DFT (r2SCAN) predicts that an O atom (bonded to 3 In and 1 Ga; 3.24 Å from the defect) at an O vacancy (charge +2; the missing O was bonded to 2 In and 2 Ga; nearest metals In at 2.1 Å, Ga at 2.2 Å, In at 2.2 Å, Ga at 2.5 Å and Ga at 3.7 Å) in indium gallium oxide (amorphous, 2 In per 1 Ga) (remark: such values missed their lab check; a learned potential made the glass) has a ¹⁷O quadrupolar coupling constant C_Q of 1.91 MHz and a ηQ of 0.83.
LAK on r2SCAN geometries gives an O atom (bonded to 2 Ga and 2 Zn; 3.47 Å from the defect) at an O vacancy holding one H (charge +1; as H on metal; the missing O was bonded to 2 Ga and 2 Zn; nearest metals Zn at 1.7 Å, Ga at 1.9 Å, Ga at 2.3 Å, Zn at 2.4 Å and Ga at 3.4 Å) in amorphous 1:3:2 indium-gallium-zinc oxide (remark: such values missed their lab check; a learned potential made the glass) a ¹⁷O quadrupolar coupling constant C_Q of 2.59 MHz.